Calculated properties

At the RPBE + dilute-defect thermodynamics level, a Co-on-Si antisite in CoSi in P213, #198 (remark: not checked against measurements) shows an apparent defect formation energy at 300 °C, stoichiometric composition of 1.14 eV, an apparent defect formation energy at 300 °C, 0.2 at.% excess Co of 0.00 eV and an apparent defect formation energy at 300 °C, 0.2 at.% excess Si of 3.42 eV.